DFT results

## RbAgO2 (Cmcm)
LDA results
E_f: -0.94 eV atom⁻¹

## chalcopyrite BeSiAs2
PBEsol results
volume: 18.7 Å³ per atom

## In3GaP3As (Cm), -1.2% biaxial strain in the (001) plane
PET-MAD-S 1.6 (machine-learned potential) results
remark: without LO-TO splitting
highest-frequency Γ mode without LO–TO splitting: 354 cm⁻¹

## tetragonal K2SeI4 (I4/mmm, #139)
WC results
remark: doubtful: it includes the strain energy of another functional's geometry
E_f: -1.00 eV atom⁻¹